Computed values

| crystal | symmetry | system | theory | volume [Å³ per atom] |
|---|---|---|---|---|
| BiGaF6 | R-3, rhombohedral | - | HSE06 | 16.4 |
| InGeSb | P3m1, trigonal | - | HSE06 | 26.2 |
| CaAuInGa | C2/m, monoclinic | pressure: 3 GPa | PBEsol | 20.3 |
| RbBa2TaO5 | Immm, orthorhombic | - | r2SCAN+D3(BJ) | 17.6 |